Calculations on O substituting for F in a sheet of TiF (1 in 18) with LDA yield a DOS near EF (about ±0.4 eV) of 0.219 states/eV per atom.
Calculations on ZnCd3S3Te in P3m1 with HISS yield a calculated direct gap Eg,dir of 0.949 eV and a harmonic average of the effective mass of holes over crystal directions of 0.338 m₀.